DFT results

Task: estimate the DFT (LDA) result for NaSrTeI (space group R3m).
Answer: mean electron effective mass 0.23 m_e